DFT results

Task: estimate the RPBE result for diffusion of the pair of substitutional S and a vacancy on Al sites along the Σ3 (112)[1-10] symmetric tilt grain boundary in L12 Al3Sc (remark: not checked against measurements).
Answer: segregation energy from the same defect in bulk Al3Sc (negative if bound) -1.50 eV